trigonal La2O2CN2 (#164); r2SCAN; ε∞ (r2SCAN) 3.96
Sr23SiO24 (Cm); r2SCAN; ε∞ (r2SCAN) 3.64
BaGa2Te4 (I422); r2SCAN; ε∞ (r2SCAN) 7.72
Mg3ZnO4 (Pm-3m); r2SCAN; ε∞ (r2SCAN) 3.43
tetragonal Lu2Ba3O5Cl2 (#139); r2SCAN; ε∞ (r2SCAN) 3.67
enargite-type Cu3PS4; r2SCAN; ε∞ (r2SCAN) 8.64
cubic ordered In0.875Al0.125As (#216); r2SCAN; ε∞ (r2SCAN) 11.98
rhombohedral Cd2Sr3As2S2 (#166); r2SCAN; ε∞ (r2SCAN) 7.04
cubic BiKTe2 (#227); r2SCAN; ε∞ (r2SCAN) 10.45
orthorhombic InScF4 (#63); r2SCAN; ε∞ (r2SCAN) 2.99
triclinic Si39BC39As (#1); r2SCAN; ε∞ (r2SCAN) 6.81
monoclinic V2U2CuKO12 (#7); r2SCAN; ε∞ (r2SCAN) 4.77
orthorhombic Al3GaGe4As4O24 (#35); r2SCAN; ε∞ (r2SCAN) 3.88